rhombohedral Eu1 H1 O1 (space group R-3m), (0001) in-plane biaxial strain of -1.5% by r2SCANh => average volume per atom 13 Å³ per atom
tetragonal Be2 P4 Si1 Sn1 (space group I-4), (001) in-plane biaxial strain of +2% by MACE-MPA-0 (machine-learned potential) => average volume per atom 19 Å³ per atom
orthorhombic As3 B3 In2 Sb2 (space group Imm2), P = 16 GPa by LDA => average volume per atom 17 Å³ per atom
rhombohedral Al2 As4 In3 P1 (space group R3m) by r2SCAN => average volume per atom 26 Å³ per atom